First-principles data

WCp2H2 adsorbed on hydroxylated α-Al2O3(0001), with 15.3 bridging OH per nm², non-dissociative adsorption, θ = 0.73 nm⁻² / r2SCAN+rVV10 / min. nonbonded d(W···H), W in adsorbate, H in surface: 2.81 Å
W(NtBu)2(NMe2)2 adsorbed on α-cristobalite SiO2(101) with 4.9 Si-CH3 per nm², non-dissociative adsorption, θ = 0.61 nm⁻² / r2SCAN+rVV10 / min. nonbonded d(W···H), W in adsorbate, H in surface: 3.49 Å